DFT results

| Formula | Symmetry | Theory | Mean distance from the Zn site to its 5 nearest neighbours [Å] |
|---|---|---|---|
| LaAg3Zn | Cm, monoclinic | GGA-PBEsol | 2.704 |